First-principles data

KNbO$_{3}$/BaTiO$_{3}$ heterojunction on a (001) BaHf$_{0.5}$Ti$_{0.5}$O$_{3}$ substrate by a dielectric-dependent hybrid + spin-orbit coupling => E$_{v}$(KNbO$_{3}$) - E$_{v}$(BaTiO$_{3}$) 0.00131 eV, calculated band gap E$_{g}$ of KNbO$_{3}$ 2.73 eV, calculated band gap E$_{g}$ of BaTiO$_{3}$ 3.04 eV
Ba$_{x}$Ca$_{1-x}$HfO$_{3}$ (x = 0.5)/KTaO$_{3}$ heterojunction on a (001) BaTiO$_{3}$ substrate by a dielectric-dependent hybrid + spin-orbit coupling => E$_{v}$(Ba$_{0.5}$Ca$_{0.5}$HfO$_{3}$) - E$_{v}$(KTaO$_{3}$) -0.178 eV, calculated band gap E$_{g}$ of Ba$_{0.5}$Ca$_{0.5}$HfO$_{3}$ 5.93 eV, calculated band gap E$_{g}$ of KTaO$_{3}$ 3.77 eV